Within DFT-LDA, HfZr3O8 (P-42m) is found to have a ΔHf of -4.0 eV per atom. Ca₂FeO₆V (P4/mmm) was studied in GGA-PBEsol, where its ΔHf equals -2.5 eV per atom. Within GGA-PBE, RbS₂Y (R3̄m) is found to have a hole effective mass mh* harmonically averaged over directions of 0.583 m₀. FeO₆Pb₂Sb (P4/mmm) (4 GPa) was studied in optB88-vdW, where its theoretical bandgap equals 0.0 eV. Hf₅N₈Si (R3̄m) (10 GPa) was studied in GGA-PBEsol, where its a-axis length equals 6.239 Å, its lattice parameter c equals 14.60 Å, its density equals 10.45 g/cm^3 and its avg. NN distance rNN equals 1.999 Å. Within PBE+D3(BJ), Al₂SSe (P6̄m2) (remark: without LO-TO splitting) is found to have a highest optical phonon frequency at Γ of 484 cm^-1. Within GGA-PBE, O₈WZn₆ (Fm3̄m) (2 GPa) is found to have a theoretical bandgap of 0.0 eV. Within Stillinger-Weber (force field), a sheet of MoTe2 (+3% uniaxial strain in its plane, at right angles to a shortest lattice vector) is found to have an E(ε) − E(0) of 8.124 meV per atom and a uniaxial membrane stress (negative in compression) of 2.334 N/m. Within GGA-PBE, Mo4Se3Te5 (Pm) (+1% biaxial strain in the (001) plane) is found to have a theoretical bandgap of 0.0 eV. magnesium orthotitanate (Mg₂TiO₄) (P4₁22) was studied in AM05 (remark: doubtful), where its hole effective mass mh* harmonically averaged over directions equals 1.570 m₀. Within PET-MAD-S 1.6 (machine-learned potential), Pb₂STe (P3m1) is found to have an atomic volume of 32 Å³ per atom. B19′ NiTi was studied in PET-MAD-S 1.6 (machine-learned potential), where its frequency of the lowest Γ-point optical mode (negative values denote imaginary frequencies) equals 149.4 cm^-1.